Compound & Space group & System & Method & Remark & Result \\
\hline
La3TiAl2O9 & P-3m1 & - & RPBE & - & theoretical VBM–CBM gap 0.00 eV \\
orthorhombic indium gallium aluminum arsenide (InGaAlAs3) & Imm2 & neutral As vacancy (next to 2 Al and 2 Ga), 30-atom host supercell, chemical potentials taken from the elemental phases & PBE+D3 & doubtful: it includes the strain energy of another functional's geometry & formation enthalpy 3.62 eV \\
orthorhombic ordered In0.5Ga0.5As0.75P0.25 & Fmm2 & neutral antisite As on the P sublattice, -1% biaxial strain in the (010) plane ({100} in the parent tetragonal cell), 32-atom supercell & HSE06@PBE & - & theoretical largest Eg near the Fermi energy 0.800 eV; theoretical electronic gap between occupied and empty levels 0.800 eV \\
cubic ordered Si0.125Ge0.875 & P-43m & - & CHGNet 0.3.0 (machine-learned potential) & - & V/N 23.4 Å³ per atom \\
rhombohedral ordered Sn0.5Ge0.25Si0.25 & R3m & Sn-site Ga (next to 1 Si and 3 Sn), substituted fraction x = 1/14 & PBEsol & - & electronic density of states near the Fermi level (within about 0.4 eV) 0.192 states/eV per atom \\
monoclinic Fe-Ni compound Fe2Ni3(100) & C2/m & thickness t = 3.5 Å & r²SCAN & - & theoretical VBM–CBM gap 0.00 eV \\
NiAgIn4 & I422 & (100) surface, 13.6 Å film & PBE & - & mean nearest-neighbour (NN) spacing 2.734 Å; film thickness t from the outermost nuclear positions 12.55 Å; smallest interatomic separation 2.622 Å \\
cubic Ag6AsPO8 & P23 & - & TPSS & doubtful: it includes the strain energy of another functional's geometry & energy of mixing ΔE_mix (reference states: Ag3PO4 and Ag3AsO4, both in space group P-43n) 3.057 meV/atom \\
monoclinic gallium aluminum sulfide (GaAlS3) & Cm & (010)-oriented surface, thickness t = 7.2 Å & HSE06@PBE & - & theoretical VBM–CBM gap 2.46 eV \\
cubic Si4GeC3 & P-43m & - & revTPSS & - & theoretical VBM–CBM gap 0.00 eV \\
CaI2 & Pnnm & (001) surface, 11.4 Å film & PET-MAD-S 1.6 (machine-learned potential) & - & surface energy γ 0.31 J/m² \\
monoclinic ordered GaAl0.5In0.5O3 & Cm & - & SevenNet-l3i5 (machine-learned potential) & - & V/N 11.6 Å³ per atom \\